Simulation summary

1. CoMo2Ge (F-43m), lattice parameters set to Fe2CoGe values: PBEsol average nearest-neighbor distance ⟨dNN⟩ 2.447 Å, Mo-site bond length averaged over the 8 nearest neighbours 2.447 Å
2. indium arsenate (InAsO4) (P21/c): PBEsol compression modulus 183 GPa
3. ordered WSe0.5Te1.5 (Pm), +2.25% biaxial strain parallel to (001), zero out-of-plane strain: revTPSS N(E) within ~0.2 eV of EF 0.221 states/eV per atom
4. HgZnMg2Te4 (Amm2): PBEsol orientationally averaged effective hole mass (harmonic average) 0.180 m₀, total energy with respect to the Pm-ordered phase -0.476 meV/atom
5. Pd5Ti3 (P4/mmm): MS2 N(E) within ~0.2 eV of EF 0.606 states/eV per atom
6. ordered MgS0.25Se0.75 (Pmm2): WC+SOC (remark: doubtful) orientationally averaged effective hole mass (harmonic average) 0.568 m₀
7. GaZnAu4Ce (P42/mmc): OFR2 magnetization M 0.12 Bohr magnetons per atom
8. MnP-type tungsten phosphide: MACE-MPA-0 (machine-learned potential) heat of formation -0.42 eV atom⁻¹